Calculated properties

compound	system	method	remark	activation barrier relative to the adsorbed reactant [eV]
the reaction acac* → CH3CCHC(CH3)O* + O* on Co/Si-terminated CoSi2(110)	acac: acetylacetonate	optB88-vdW//rev-vdW-DF2	the same calculation in rev-vdW-DF2 missed its lab check	0.59